{"compound": "*CH3C(O)CHC(CH2)O → *CH3CCHC(CH2)O + *O on the Al/Co-terminated CoAl(110) facet", "method": "rev-vdW-DF2", "remark": "this method missed its lab check; the program warned about an electronic state", "barrier height from the adsorbed reactant to the transition state [eV]": 0.77}